Computed values

Q: What does TASK give for a regular Si-Si bond plus added fluorine in the near-interface region of SiO2-covered Si(001) (model 3) (1.6 Å on the silicon side of interface no. 1) (remark: one site in one model; the passivant doesn't stay bonded at the defect; the defect moves or rebonds away from this site; the same calculation in HSE06 missed its lab check)?
A: The Fermi energy relative to the Si VBM at which charge states 0 and -1 are equally stable is 0.86 eV.